one-shot HSE06 on r²SCAN+rVV10 orbitals and geometries gives a free-standing (111) film of 2 cation layers cut from polar orthorhombic (Pca21) ZrO2 (polar axis c, with 4 H2O taken up on each face per 46 Å² cell) (remark: not checked against measurements; some molecules are loosely bound and turn easily; sensitive to the arrangement of H; the k-mesh can miss a band edge) an electron affinity (from the bulk band edge, polarization's positive face) of 0.93 eV and an electron affinity (from the bulk band edge, polarization's negative face) of 1.23 eV.